Computed values

HSE06 on r2SCAN geometries gives an O atom (neighbours Ga at 1.93 Å (which has 5 O), Zn at 1.97 Å (4 O), In at 2.18 Å (5 O), In at 2.34 Å (4 O); 4.65 Å from the defect) at an O vacancy holding one H (charge 0; as H on metal; the missing O was bonded to 1 In, 1 Ga and 1 Zn; nearest metals Ga at 1.7 Å, Zn at 1.9 Å, Zn at 2.9 Å, In at 3.1 Å and In at 3.6 Å) in amorphous InGaZnO4 of low density (5.24 g/cm³) (remark: not checked against measurements; a learned potential made the glass; it may ionize in a larger cell) a Fermi contact coupling A_iso of ¹⁷O of -62.3 MHz, a smallest-magnitude principal value of the ¹⁷O hyperfine tensor of -54.4 MHz, a ¹⁷O hyperfine principal value (intermediate in magnitude) of -54.4 MHz and a ¹⁷O hyperfine principal value (largest in magnitude) of -78.1 MHz.